Calculated properties

Calculations on the (100) surface plane of Mg3MnNi2 (Fd-3m) (a half-occupied layer of Mn termination above 2 Ni) with DFT (r2SCAN) yield an electron work function of 3.98 eV.